1. InSiTe3 [R-3], light: sun, lifetime: 1, gap: HSE06, bands: semilocal: a photovoltaic cell's simulation (drift-diffusion, with HSE06's gap and AMSET on r²SCAN's bands) η_cell under solar irradiation 10.2 %, open-circuit photovoltage under sunlight 0.49 V, short-circuit current per unit incident power under solar illumination 294 mA/W, FF under sunlight 71 %
2. PbCd16Zn15Se32 [I-4m2], light: sun, lifetime: 1, gap: HSE06, bands: semilocal: a photovoltaic cell's simulation (drift-diffusion, with HSE06's gap and AMSET on r²SCAN's bands) η_cell under solar irradiation 9.5 %, open-circuit photovoltage under sunlight 0.68 V, short-circuit current per unit incident power under solar illumination 207 mA/W, FF under sunlight 67 %